r2SCAN predicts that monoclinic LaAs2P3 (space group P2_1/m) (temperature: 600 K) has a median speed (heat carriers along the worst direction) of 1.1 km/s and a median lifetime (heat carriers along the worst direction) of 3.8 ps. r2SCAN+rVV10 gives orthorhombic Cs2MnTe2 (cesium manganese telluride) (space group Ibam) (temperature: 300 K) a median speed (heat carriers along the worst direction) of 0.88 km/s and a median lifetime (heat carriers along the worst direction) of 4.7 ps. r2SCAN gives Ag2F5 (space group P-1) (at 300 K) a median speed (heat carriers along the worst direction) of 0.90 km/s and a median lifetime (heat carriers along the worst direction) of 2.6 ps. r2SCAN+rVV10 predicts that hexagonal ordered W0.5Mo0.5Te2 (space group P-6m2) (temperature: 600 K) has a median speed (heat carriers along the worst direction) of 1.2 km/s and a median lifetime (heat carriers along the worst direction) of 65 ps. r2SCAN predicts that monoclinic PdSeO4 (space group C2/c) (temperature: 300 K) has a median speed (heat carriers along the best direction) of 2.3 km/s and a median lifetime (heat carriers along the best direction) of 13 ps. r2SCAN+rVV10 gives PtGeO4 (space group C2/m) (at 300 K) a median speed (heat carriers along the worst direction) of 1.3 km/s and a median lifetime (heat carriers along the worst direction) of 63 ps. r2SCAN predicts that trigonal BaMnPtO6 (barium manganese platinum oxide) (space group P312) (temperature: 300 K) has a median speed (heat carriers along the best direction) of 1.9 km/s and a median lifetime (heat carriers along the best direction) of 9.6 ps. r2SCAN predicts that orthorhombic Ca3Fe2N4 (calcium iron nitride) (space group Imm2) (temperature: 600 K) has a median speed (heat carriers along the worst direction) of 2.1 km/s and a median lifetime (heat carriers along the worst direction) of 1.5 ps. r2SCAN+rVV10 gives monoclinic Pt2GeO6 (space group C2/m) (temperature: 300 K) a median speed (heat carriers along the best direction) of 3.2 km/s and a median lifetime (heat carriers along the best direction) of 28 ps. r2SCAN gives monoclinic LaAsP4 (space group P2_1/m) (temperature: 600 K) a median speed (heat carriers along the best direction) of 1.9 km/s and a median lifetime (heat carriers along the best direction) of 6.5 ps. r2SCAN+U gives monoclinic CaNiRuO6 (calcium nickel ruthenium oxide) (space group C2) (temperature: 300 K) a median speed (heat carriers along the worst direction) of 1.9 km/s and a median lifetime (heat carriers along the worst direction) of 6.8 ps. r2SCAN+rVV10 predicts that monoclinic intermetallic Ba3Sc2Bi4 (space group C2/m) (temperature: 300 K) has a median speed (heat carriers along the worst direction) of 0.82 km/s and a median lifetime (heat carriers along the worst direction) of 12 ps. r2SCAN+rVV10 predicts that CsYZnSe3 (space group Cmcm) (at 300 K) has a median speed (heat carriers along the worst direction) of 1.1 km/s and a median lifetime (heat carriers along the worst direction) of 14 ps. r2SCAN+U gives Cu2NiGeO4 (space group P2/m) (at 300 K) a median speed (heat carriers along the best direction) of 4.2 km/s and a median lifetime (heat carriers along the best direction) of 79 ps. r2SCAN+rVV10 predicts that orthorhombic BaGd2Se4 (barium gadolinium selenide) (space group Pnma) (temperature: 300 K) has a median speed (heat carriers along the best direction) of 1.3 km/s and a median lifetime (heat carriers along the best direction) of 9.9 ps. r2SCAN gives orthorhombic NaHgPO4 (space group Cmcm) (temperature: 300 K) a median speed (heat carriers along the worst direction) of 1.4 km/s and a median lifetime (heat carriers along the worst direction) of 7.1 ps. r2SCAN+rVV10 gives Pb2Bi2Te5 (space group P-3m1) (at 300 K) a median speed (heat carriers along the worst direction) of 0.60 km/s and a median lifetime (heat carriers along the worst direction) of 19 ps. r2SCAN+rVV10 gives orthorhombic SnO (tin oxide) (space group Pmn2_1) (temperature: 600 K) a median speed (heat carriers along the worst direction) of 1.1 km/s and a median lifetime (heat carriers along the worst direction) of 40 ps. r2SCAN predicts that NaInO2 (space group R-3m) (at 300 K) has a median speed (heat carriers along the worst direction) of 2.5 km/s and a median lifetime (heat carriers along the worst direction) of 19 ps. r2SCAN+U gives tetragonal BaCo4Sb2O12 (space group I4/m) (temperature: 600 K) a median speed (heat carriers along the worst direction) of 2.4 km/s and a median lifetime (heat carriers along the worst direction) of 9.3 ps. r2SCAN+U predicts that monoclinic Cr(BF4)2 (space group C2/c) (temperature: 300 K) has a median speed (heat carriers along the best direction) of 1.8 km/s and a median lifetime (heat carriers along the best direction) of 1.7 ps. r2SCAN+rVV10 predicts that orthorhombic GeSeS (space group Pmm2) (temperature: 600 K) has a median speed (heat carriers along the worst direction) of 1.2 km/s and a median lifetime (heat carriers along the worst direction) of 12 ps. r2SCAN predicts that orthorhombic BaBiO2I (space group Cmcm) (temperature: 300 K) has a median speed (heat carriers along the best direction) of 1.6 km/s and a median lifetime (heat carriers along the best direction) of 11 ps. r2SCAN+rVV10 gives rhombohedral AlSiSe (space group R-3m) (temperature: 300 K) a median speed (heat carriers along the best direction) of 2.5 km/s and a median lifetime (heat carriers along the best direction) of 35 ps.